Calculated properties

TASK on r2SCAN geometries run on W-doped β-Ga2O3 (C2/m, 8.33% of Ga sites substituted, 3.2×10²¹ cm⁻³), neutral impurity under periodic boundary conditions, site surrounded by 6 O, site-symmetry group m (C_s), cell held at the undoped r2SCAN lattice, without spin-orbit coupling (remark: not checked against measurements) finished: calculated mean energy of the majority-spin W d level in the gap (above the valence band edge) = 3.64 eV, calculated bottom of the majority-spin W d level in the gap (above the valence band edge) = 3.19 eV, calculated top of the majority-spin W d level in the gap (above the valence band edge) = 3.87 eV, filling of the majority-spin W d level in the gap = 100 %, share on W of the majority-spin W d level in the gap = 79 %
ωB97X-D3(BJ) run on gaseous PtCl2(CO)2⁻, doublet, anion of: dicarbonyldichloroplatinum finished: q_Hirshfeld(Pt) = 0.23 e, least positive chlorine partial atomic charge (Hirshfeld) = -0.47 e, most positive Cl net atomic charge by Hirshfeld partitioning = -0.42 e, least positive net Hirshfeld charge on one coordinated CO = -0.27 e, Hirshfeld charge of the most positive CO ligand = -0.07 e, Pt Hirshfeld spin population = 0.29
DFT-PBEsol run on Gd-substituted wurtzite AlN (4.17% cation-site substitution), zero pressure, one Al46Gd2N48 SQS (remark: the same calculation in r2SCAN+rVV10 missed its lab check) finished: ion-clamped dielectric constant perpendicular to c = 4.74, ion-clamped dielectric constant parallel to c = 4.94
DFT-r2SCAN run on Cu in Fm-3m, no. 225, O_i–S_Cu defect pair, pair at 3.19 Å in a cell of 108 lattice sites, no bridging host atoms, 6 Cu in the first shell of O finished: change in relaxation volume upon pair formation = 0.4 Å3, greatest distance moved by a host atom = 0.26 Å, Bader charge on O = -1.15 e, minimum O-Cu distance = 1.93 Å, Bader charge on S = -0.74 e, minimum S-Cu distance = 2.37 Å
r2SCAN + defect scattering theory run on Au in Fm-3m, no. 225, substitutional Zn impurity (remark: spin-orbit coupling would change it) finished: specific residual resistivity (dilute limit) = 0.733 μΩ cm per at.%
transition-state theory on optB88-vdW//r2SCAN+rVV10 run on clean ruthenium (0001) surface, TiCl4 adsorbed on a full inhibitor layer of (dimethylamino)trimethylsilane (bound by SiMe3(NMe2) → SiC5H14N* + ½ H2; 1.9 per nm²), less one molecule per cell,, 1.57 nm² supercell, gas pressure 10 Pa (remark: not checked against measurements; with estimated vibrations) finished: log10(equilibrium coverage) of the molecularly adsorbed species at 250 °C, as a fraction of sites and with reactions neglected = 0.0
r2SCAN on HSE06 geometries run on corundum (Al2O3), interstitial Cu, charge +3, spin 1, about S6 symmetry, nucleus: O with 4 Al at 1.84 to 2.01 Å, 4.6 Å from the atom with the most spin, mean of 6 alike finished: electric quadrupole interaction constant eQV_zz/h of O-17 = 2.27 MHz, net unpaired spin inside the atomic Voronoi polyhedron = 0.009 electrons
r2SCAN on HSE06 geometries run on 4H-SiC, C self-interstitial neighboring interstitial O, 4H polytype, charge -1, spin 1/2, about Cs symmetry, nucleus: Si with 4 C at 1.76 to 1.89 Å, 1.76 Å from the atom with the most spin finished: net unpaired spin inside the atomic Voronoi polyhedron = 0.008 electrons
harmonic transition-state theory on rev-vdW-DF2 run on splitting of chemisorbed W(CH3)2 into adsorbed W(CH2)(CH3) and a hydrogen adatom on Si-terminated WSi2(112) with the tetragonal structure (remark: this method missed its lab check on barriers; the barrier may be too low, as DFT didn't follow the whole path) finished: log10 k_f(200 °C) in s⁻¹ = 7.1, log10 k_f(300 °C) in s⁻¹ = 8.2, log10 k_f(400 °C) in s⁻¹ = 8.9, log10 of the site-normalized backward rate constant in s⁻¹ at unit coverages, 300 °C = 4.5
DFT-r2SCAN run on interstitial H in amorphous In-Ga-Sn-Zn oxide (In:Ga:Sn:Zn = 2:1:1:2), charge -1, H coordinated to In at 1.75 Å, nearest-neighbour O of H at 2.54 Å (remark: a learned potential made the glass; this method's wavenumbers just missed their lab check) finished: highest harmonic vibrational frequency of H = 1675 cm⁻¹, Bader charge on H = -0.39 e
PBEsol on r2SCAN geometries run on CoSi2 in Fm-3m, no. 225, Ti substitutional on Co, chemical potentials bounded by the elemental phases or spontaneous vacancy formation, competing compounds not considered (remark: not checked against measurements) finished: defect formation energy of dissolved Ti, Co-rich chemical potentials, bulk Ti reference = 2.38 eV, defect formation energy of dissolved Ti, Si-rich chemical potentials, bulk Ti reference = 0.65 eV
harmonic transition-state theory on r2SCAN+rVV10//rev-vdW-DF2 run on reaction H2* + Cl* → HCl* + H* on Ir(111) precovered with 5.8 I per nm², lateral cell area: 1.03 nm² (remark: the same calculation in rev-vdW-DF2 missed its lab check on clean surfaces' barriers) finished: log10 of the site-normalized backward rate constant in s⁻¹ at unit coverages, 300 °C = 6.3
PBE0-D3(BJ)//ωB97X-D3(BJ) run on gaseous MoCl3(OMe), name: trichloro(methoxo)molybdenum (remark: the singlet is spin-contaminated, so the true gap is probably about twice this) finished: singlet energy relative to the triplet (without ZPE) = 0.35 eV
HSE06 + Boltzmann transport with a constant mean free path run on Al4Zr2C5 in R-3m, no. 166, geometry optimized at the r²SCAN level (remark: the same calculation in r2SCAN missed its lab check; so anisotropic that a polycrystal's value can lie far from the mean) finished: 295 K Hall concentration (unsigned, from the mean Hall coefficient) = 0.608 ×10²² cm⁻³, Hall-effect mobility at 295 K per nm of carrier mean free path = 2.02 cm²/Vs
ωB97M-V//ωB97X-D3(BJ) run on the gas-phase dissociation YH2(NH2) → YH(NH2) + H (remark: not checked against measurements) finished: D_0 = 3.15 eV
transition-state theory on RPBE with r2SCAN+rVV10's prefactor run on Ta/TiN(100) (single adatom, bare surface) (remark: the same calculation in r2SCAN+rVV10 missed its lab check on barriers; the program warned about an electronic state) finished: per-path rate constant for hopping in the lowest-barrier direction at 25 °C = 320000 s⁻¹, per-path rate constant for hopping in the lowest-barrier direction at 100 °C = 7.1e+06 s⁻¹, per-path rate constant for hopping in the lowest-barrier direction at 250 °C = 2.4e+08 s⁻¹, per-path rate constant for hopping in the lowest-barrier direction at 400 °C = 1.7e+09 s⁻¹
LAK on r2SCAN geometries run on amorphous oxide of Ga and Zn in the atomic ratio 1:2, O atom (neighbours Ga at 1.83 Å (which has 4 O), Zn at 1.93 Å (4 O), Zn at 2.00 Å (4 O); 2.56 Å from the defect) at interstitial H (charge 0; as H on metal; nearest metals Zn at 1.9 Å, Zn at 1.9 Å, Zn at 2.8 Å, Ga at 2.9 Å and Ga at 3.4 Å) (remark: a learned potential made the glass; the structure isn't a minimum in HSE06; this form is never the stable one in HSE06) finished: s-orbital spin population in the atom's PAW sphere = 0.001 electrons, p-projected spin density integrated over the atomic PAW sphere = 0.044 electrons
ωB97X-D3(BJ) run on gaseous MoO2F2 finished: electric dipole magnitude = 0.82 D
DD-r2SCAN run on m-HfO2, interstitial H neighboring interstitial N, spin state with total moment 1 μB for defect charge -1 and 0 μB for defect charge -2, metastable form of the defect at charge -2 (remark: one charge is never the lowest (negative U); the same atoms are lower as another defect; the host also self-traps holes; such values missed their lab check) finished: vertical emission energy for radiative capture of a hole by the defect in charge state -2 = 1.72 eV, vertical photoionisation energy for hole release from charge state -1 = 5.11 eV
r2SCAN+rVV10 run on rearranged model of OH-containing a-InGaZnO4 with HCl adsorbed at an areal density of 3.4 nm⁻², A = 1.16 nm² per surface cell (remark: a rebuilt layer, which a real surface needn't reach; one patch of a glass that a learned potential made) finished: valence band edge of the top half of the slab, referenced to the vacuum level = -7.60 eV, LUMO level of the upper half of the slab relative to vacuum = -5.37 eV
PBE0-D3(BJ)/SMD//B3LYP-D4 with 12 explicit outer waters run on complexation equilibrium [Cu(H2O)4]⁺ + C6H12NO4⁻ ⇄ [Cu(C6H12NO4)(H2O)] + 3 H2O in water, ligand, in any protonation state: bicinate (remark: the same calculation in ωB97M-V/SMD missed its lab check; the method's mean absolute error on like measurements is 2.2 log units) finished: log10 of the association constant at 25 °C = 5.8
HSE06-D3(BJ)//r2SCAN+rVV10 with a ωB97M-V cluster correction run on dimer-reconstructed Ge(100)-(2×1) surface with each dimer atom capped by one Cl, etch step (*Ge)2GeCl2 + HCl(g) → (*Ge)GeCl3 + *GeH (HCl breaking the Ge-Ge back bond; once the site has reacted with 1 HCl), A = 1.28 nm² per surface cell (remark: r2SCAN+rVV10 missed its lab check on barriers; includes the strain of a crowded layer) finished: E(TS) − E(adsorbed state) = 1.89 eV, relative energy of the transition state, with the separated reactants as zero = 1.71 eV, backward reaction barrier = 1.85 eV, overall barrier (largest rise from any state to a later one) = 1.89 eV
DFT-r2SCAN run on Σ3 (111)[1-10] symmetric tilt grain boundary in L12 Al3Sc finished: radius of the largest interstitial hole, to the nearest nucleus = 2.04 Å
DFT-HSE06 run on missing O atom near the interface of amorphous HfO2 with amorphous In2O3, with the Fermi level at the a-In2O3 VBM and O2 molecules as reference state, 0.7 Å into a-HfO2 from interface 2, bonds to 2 hafnium and 2 indium (remark: one site in one model; not checked against measurements) finished: E^f (q = 0) = 5.06 eV
transition-state theory on r2SCAN+rVV10 run on clean molybdenum (110) surface, reaction MoO2(acac)2 → C10H13MoO6* + H* (by C-H scission; MoO2(acac)2 = bis(acetylacetonato)dioxomolybdenum) at a full inhibitor layer of (dimethylamino)trimethylsilane (bound by SiMe3(NMe2) → SiC5H14N* + ½ H2; 2.0 per nm²), 1.54 nm² supercell, gas pressure 10 Pa (remark: not checked against measurements; a higher saddle may lie on the way; an unconfirmed saddle; the inhibitors move aside, over an unknown barrier; with estimated vibrations) finished: Arrhenius E_a of the reaction from the adsorbed state at 250 °C = 0.46 eV, log10 of the attempt frequency for reaction from the adsorbed state in s⁻¹ at 250 °C = 13.1, decadic logarithm of the rate coefficient in s⁻¹ for reaction out of the adsorbed state at 250 °C = 8.7, log10 of the reverse rate constant in s⁻¹ at 250 °C = -8.0, log10 of the reactive sticking coefficient at 250 °C = 0.0
detailed balance with unit sticking on optB88-vdW//rev-vdW-DF2 run on CH3OH/Pt(111) (remark: the same calculation in rev-vdW-DF2 missed its lab check on binding energies) finished: log10 of the rate constant for desorption in s⁻¹ at 200 °C = 10.1, log10 of the rate constant for desorption in s⁻¹ at 300 °C = 11.1, log10 of the rate constant for desorption in s⁻¹ at 400 °C = 11.7
HISS + one-dimensional multiphonon theory with HSE06 coupling run on wurtzite GaN in P6_3mc, no. 186, Li substitutional on Ga neighboring a missing N atom, spin state with total moment 1 μB for defect charge 0 and 0 μB for defect charge -1, metastable form of the defect at charge -1 (remark: one charge is never the lowest (negative U); from an extrapolated curve; near or past the s-wave limit, so it only shows fast capture; such values missed their lab check badly, and real capture can be far faster) finished: hole capture cross section by direct multiphonon emission at 300 K for the defect in charge state -1 = 2.7e-15 cm²
a collision-limit estimate on ωB97M-V//PBE0-D3(BJ) run on gas-phase reaction Al(CF3)Cl2 → AlCl2 + CF3 (remark: not checked against measurements) finished: upper-limit estimate of log10(k_∞ / s⁻¹) at T = 200 °C = -17.9, upper-limit estimate of log10(k_∞ / s⁻¹) at T = 300 °C = -11.6, upper-limit estimate of log10(k_∞ / s⁻¹) at T = 400 °C = -7.2
r2SCAN + a Boltzmann size-effect model run on Ag5Sr in P6/mmm, no. 191, single-crystalline, specularity parameter p = 0, average over crystal orientations (remark: not checked against measurements; its bulk resistivity comes from a calculation that missed its lab check) finished: thin-film resistivity at 295 K and 5 nm thickness = 20.5 μΩ-cm, thin-film resistivity at 295 K and 10 nm thickness = 14.7 μΩ-cm, thin-film resistivity at 295 K and 20 nm thickness = 11.4 μΩ-cm, thin-film resistivity at 295 K and 50 nm thickness = 9.41 μΩ-cm
LDA on r2SCAN+rVV10 geometries run on polar Pca2_1 Hf0.5Zr0.5O2(001) slab between the (110) faces of two tungsten electrodes shorted together, 8 cation planes thick, ordered alloy, bcc W strained to fit the film, abrupt single-domain model, polarization counted from cubic fluorite, with 1/2 O added and 1/2 H added for each outermost cation at its top interface, polarized away from the top interface (remark: not checked against measurements; includes any change in the interface's reconstruction) finished: energy change from the stoichiometric interface (relative to O2 and H2 at 0 K, uncorrected) = -4.93 eV per OH added
DFT-r2SCAN run on amorphous mixed oxide of indium, gallium and zinc in the atomic proportions 3:1:2, O atom (bonded to 2 In, 1 Ga and 1 Zn; to 1 In, 1 Ga and 1 Zn without the defect; 3.10 Å from the defect) at an O vacancy (charge 0; the missing O was bonded to 2 In and 1 Ga; nearest metals In at 1.5 Å, In at 1.6 Å, Ga at 2.9 Å, Ga at 3.1 Å and In at 3.4 Å) (remark: not checked against measurements; a learned potential made the glass; it may ionize in a larger cell; includes a lasting rearrangement of the glass; with the core hole its sign may differ) finished: O 1s BE shift (initial state only) vs. mean O BE of the defect-free film = 0.06 eV, O 1s binding energy shift in the initial-state approximation, relative to the same atom without the defect = 0.31 eV
rev-vdW-DF2 run on elementary step MoO(NH)Cl3* → MoOCl3* + NH* on the Mo/N termination of β-Mo2N(001) (remark: this method puts whole depositions too far uphill) finished: reaction energy E_rxn, non-interacting separate adsorbates = -0.74 eV